Computed values

According to r²SCAN, Y6WO12 (R-3) (remark: without LO-TO splitting) has an ω_max(Γ) of 797 cm^-1.

According to r2SCAN+rVV10, triclinic arsenic triselenide (As2Se3) (P-1) (remark: without LO-TO splitting) has an ω_max(Γ) of 277 cm^-1.

At the r2SCAN+U+rVV10 level, triclinic MnC4H4O4·4H2O (P-1) (remark: without LO-TO splitting) shows an ω_max(Γ) of 3477 cm^-1.

At the r2SCAN+rVV10 level, K3LuSb2 (Ibam) (remark: without LO-TO splitting) shows an ω_max(Γ) of 157 cm^-1.

According to r²SCAN, monoclinic TlBiP2S6 (P21) (remark: without LO-TO splitting) has an ω_max(Γ) of 652 cm^-1.

At the r2SCAN+U level, rhombohedral Sc2HfVO6 (R3) (remark: without LO-TO splitting) shows an ω_max(Γ) of 671 cm^-1.

According to r²SCAN, BiCuSnS4 (Imma) (remark: without LO-TO splitting) has an ω_max(Γ) of 331 cm^-1.

According to r²SCAN, monoclinic BaHf2O5 (C2/m) (remark: without LO-TO splitting) has an ω_max(Γ) of 797 cm^-1.

According to r²SCAN, trigonal EuCuTeO6 (P-31c) (remark: without LO-TO splitting) has an ω_max(Γ) of 702 cm^-1.

According to r²SCAN, triclinic Ca4Ti4GeSi3O20 (P1) (remark: without LO-TO splitting) has an ω_max(Γ) of 992 cm^-1.

According to r²SCAN, layered perovskite calcium pyroniobate (P21) (remark: without LO-TO splitting) has an ω_max(Γ) of 874 cm^-1.

At the r²SCAN level, monoclinic TlPuVO6 (C2) (remark: without LO-TO splitting) shows an ω_max(Γ) of 903 cm^-1.